{"formula": "trigonal WCrS2Se2", "sg": "P3m1, No. 156", "xc": "rev-vdW-DF2", "lattice parameter a [Å]": 3.181, "c-axis length [Å]": 12.58}
{"formula": "Hf2TiN3", "sg": "I4/mmm", "xc": "DFT-PBE", "lattice parameter a [Å]": 3.152, "c-axis length [Å]": 13.42, "crystallographic density D_x [g cm⁻³]": 11.13, "average distance from each atom to its closest neighbor [Å]": 2.187, "average distance from Ti to its 6 nearest neighbors [Å]": 2.234}
{"formula": "pyrargyrite Ag3SbS3", "sg": "R3c", "case": "Si substituting for Sb, 1 in 4", "xc": "DFT-PBEsol", "lattice parameter a [Å]": 10.30, "c-axis length [Å]": 9.422, "average bond length at the dopant site (3 nearest neighbors) [Å]": 2.232, "relative variation of the volume per atom [%]": -3.019}
{"formula": "hexagonal WSiC2", "sg": "P6_3mc, No. 186", "case": "Ga incorporated on the Si sublattice (GaSi), Ga doping level: 25%", "xc": "DFT-PBE", "lattice parameter a [Å]": 3.153}
{"formula": "double perovskite Ba2MgWO6", "sg": "Fm-3m", "case": "Cu substituting for Mg, 1 in 4", "xc": "DFT-r2SCAN", "lattice parameter a [Å]": 8.114, "average bond length at the dopant site (6 nearest neighbors) [Å]": 2.124, "relative variation of the volume per atom [%]": -0.002}
{"formula": "rhombohedral PbSi3C3Sn", "sg": "R3m, No. 160", "xc": "rev-vdW-DF2", "lattice parameter a [Å]": 3.138, "c-axis length [Å]": 42.84, "crystallographic density D_x [g cm⁻³]": 6.084, "average distance from each atom to its closest neighbor [Å]": 2.064, "average interlayer spacing [Å]": 14.28}
{"formula": "rhombohedral InFe3O6", "sg": "R3, No. 146", "case": "Co incorporated on the Fe sublattice (CoFe) (site 3 of 3), 1-in-12 replacement", "xc": "DFT-PBEsol", "lattice parameter a [Å]": 5.105, "c-axis length [Å]": 13.76, "average bond length at the dopant site (6 nearest neighbors) [Å]": 1.925, "relative variation of the volume per atom [%]": -0.822}
{"formula": "trigonal MoSnSi", "sg": "P3_212, No. 153", "case": "Al incorporated on the Sn sublattice (AlSn), 1-in-9 replacement", "xc": "DFT-PBEsol", "lattice parameter a [Å]": 4.902, "c-axis length [Å]": 6.933, "average bond length at the dopant site (10 nearest neighbors) [Å]": 2.696, "relative variation of the volume per atom [%]": -1.347}
{"formula": "WSSe", "case": "Cl substituting for S in a sheet, 1 in 12", "xc": "DFT-PBE", "lattice parameter a [Å]": 3.261, "thickness between the outermost atoms [Å]": 3.332, "average bond length at the dopant site (3 nearest neighbors) [Å]": 2.527, "relative variation of the area per atom [%]": 0.501}
{"formula": "tetragonal NaMnAs", "sg": "P4/nmm, No. 129", "case": "Zn incorporated on the Mn sublattice (ZnMn), 1-in-8 replacement", "xc": "DFT-PBE", "lattice parameter a [Å]": 4.122, "c-axis length [Å]": 7.106, "average bond length at the dopant site (4 nearest neighbors) [Å]": 2.585, "relative variation of the volume per atom [%]": 0.693}
{"formula": "D023 zirconium trialuminide", "sg": "I4/mmm, No. 139", "case": "Ta incorporated on the Zr sublattice (TaZr), Ta doping level: 25%", "xc": "DFT-PBEsol", "lattice parameter a [Å]": 3.958, "c-axis length [Å]": 17.02, "average bond length at the dopant site (12 nearest neighbors) [Å]": 2.854, "relative variation of the volume per atom [%]": -2.367}
{"formula": "orthorhombic ordered AuBr0.5I0.5", "sg": "Amm2, No. 38", "case": "Se incorporated on the Br sublattice (SeBr), 1-in-8 replacement", "xc": "PBE+D3(BJ)", "lattice parameter a [Å]": 3.872, "unit-cell parameter b [Å]": 6.927, "c-axis length [Å]": 8.213, "average bond length at the dopant site (2 nearest neighbors) [Å]": 2.488, "relative variation of the volume per atom [%]": -1.317}
{"formula": "tetragonal ZnZr2", "sg": "I4/mmm, No. 139", "measured": "a = 3.3, c = 11.26 Å (MoSi2 type)", "xc": "DFT-PBE", "lattice parameter a [Å]": 3.297, "c-axis length [Å]": 11.34, "crystallographic density D_x [g cm⁻³]": 6.678, "average distance from each atom to its closest neighbor [Å]": 2.931, "smallest interatomic separation [Å]": 2.931}
{"formula": "orthorhombic ordered Ga0.5Al0.5As0.5Sb0.5", "sg": "Pmm2, No. 25", "case": "Hg incorporated on the Ga sublattice (HgGa), 1-in-8 replacement", "xc": "DFT-PBEsol", "lattice parameter a [Å]": 4.165, "unit-cell parameter b [Å]": 4.174, "c-axis length [Å]": 5.986, "average bond length at the dopant site (4 nearest neighbors) [Å]": 2.679, "relative variation of the volume per atom [%]": 0.832}
{"formula": "geikielite (MgTiO3)", "sg": "R-3", "case": "N substituting for O, 16.7% N", "xc": "DFT-PBEsol", "lattice parameter a [Å]": 5.067, "c-axis length [Å]": 14.01, "average bond length at the dopant site (4 nearest neighbors) [Å]": 2.099, "relative variation of the volume per atom [%]": 2.407}
{"formula": "akdalaite (HAl5O8)", "case": "Zn incorporated on the Al sublattice (ZnAl) (site 1 of 3), 1-in-10 replacement", "xc": "DFT-r2SCAN", "lattice parameter a [Å]": 5.603, "c-axis length [Å]": 8.821, "average bond length at the dopant site (6 nearest neighbors) [Å]": 1.998, "relative variation of the volume per atom [%]": 1.784}
{"formula": "monoclinic ordered LiCl0.75Br0.25", "sg": "C2/m, No. 12", "xc": "DFT-PBEsol", "lattice parameter a [Å]": 12.08, "unit-cell parameter b [Å]": 3.645, "c-axis length [Å]": 6.321, "crystallographic density D_x [g cm⁻³]": 2.594, "average distance from each atom to its closest neighbor [Å]": 2.527, "β (conventional cell) [degrees]": 100.0}
{"formula": "orthorhombic ordered TiSe0.5S0.5", "sg": "Imm2, No. 44", "case": "Te incorporated on the Se sublattice (TeSe), Te doping level: 25%", "xc": "DFT-r2SCAN", "lattice parameter a [Å]": 3.381, "unit-cell parameter b [Å]": 6.688, "c-axis length [Å]": 5.860, "average bond length at the dopant site (6 nearest neighbors) [Å]": 2.656, "relative variation of the volume per atom [%]": 3.423}
{"formula": "orthorhombic AuAg3", "sg": "Pmmn, No. 59", "xc": "DFT-PBEsol", "lattice parameter a [Å]": 2.845, "unit-cell parameter b [Å]": 9.431, "c-axis length [Å]": 4.983, "crystallographic density D_x [g cm⁻³]": 12.93, "average distance from each atom to its closest neighbor [Å]": 2.845, "smallest interatomic separation [Å]": 2.845}
{"formula": "monoclinic Y2Sc2InN5", "sg": "C2/m, No. 12", "xc": "DFT-PBEsol", "lattice parameter a [Å]": 10.99, "unit-cell parameter b [Å]": 3.318, "c-axis length [Å]": 8.052}
{"formula": "cubic ordered AlAs0.75P0.25", "sg": "P-43m, No. 215", "xc": "DFT-PBE", "lattice parameter a [Å]": 5.678}
{"formula": "rock-salt zirconium(IV) carbide", "case": "O incorporated on the C sublattice (OC), 1-in-16 replacement", "xc": "DFT-PBE", "lattice parameter a [Å]": 4.704, "average bond length at the dopant site (6 nearest neighbors) [Å]": 2.396, "relative variation of the volume per atom [%]": -0.331}
{"formula": "C14 YOs2", "case": "Hf incorporated on the Y sublattice (HfY), 1-in-12 replacement", "xc": "DFT-PBEsol", "lattice parameter a [Å]": 5.242, "c-axis length [Å]": 8.785, "average bond length at the dopant site (16 nearest neighbors) [Å]": 3.103, "relative variation of the volume per atom [%]": -0.570}
{"formula": "HfSnO4", "sg": "Pmn21", "case": "Pb substituting for Sn, 1 in 4", "xc": "DFT-PBE", "lattice parameter a [Å]": 3.251, "unit-cell parameter b [Å]": 9.769, "c-axis length [Å]": 4.876, "average bond length at the dopant site (6 nearest neighbors) [Å]": 2.183, "relative variation of the volume per atom [%]": 1.908}